Computed values

When thermal ALD cycle RhCl₃/purge/O₂/purge/H₂/purge for Rh growth on Rh(111) (doses: 10 Pa for 2 s then 100 Pa for 10 s then 100 Pa for 10 s, with 5 s purges) is calculated with a mean-field microkinetic model on optB88-vdW//rev-vdW-DF2 (worse than guessing on published processes) (remark: this model missed its lab check), the onset temperature of the ALD window in a scan from 50 to 400 °C is 125 °C and the maximum ALD window temperature in a 50–400 °C scan is 275 °C.